Calculated properties

ordered Ga2Se0.5S2.5, sheet, in the Sc4SeS5 lattice by PBEsol0 (remark: doubtful) → electron affinity 3.23 eV
V2O5, sheet by DFT-LDA → electron affinity 7.12 eV
ScSbSe2Te, sheet, under an in-plane biaxial strain of +0.5% by DFT (PBEsol) (remark: doubtful) → electron affinity 4.13 eV
MnI2 (manganous iodide), sheet by DFT (PBE) (remark: not the ground state) → electron affinity 4.02 eV
HfSn2S4Se2, sheet, +2.4% biaxial strain in its plane by HSE06@PBE (remark: doubtful) → electron affinity 5.59 eV
HfSSe, sheet by DFT (PBE) → electron affinity 4.94 eV
SnS (stannous sulfide), sheet by HSE06 hybrid DFT (remark: doubtful) → electron affinity 4.13 eV
PbTaVS6, sheet by DFT (PBEsol) → electron affinity 5.55 eV
Ge2MoCrTe6, sheet, under an in-plane biaxial strain of +2% by DFT (PBE) → electron affinity 4.78 eV
GeO (germanous oxide), sheet by HSE06 hybrid DFT → electron affinity 2.98 eV
GaSe (gallium monoselenide), sheet by HSE06@PBE → electron affinity 3.24 eV
MoCl3, sheet, +2.4% biaxial strain in its plane by DFT (PBE) (remark: doubtful) → electron affinity 4.99 eV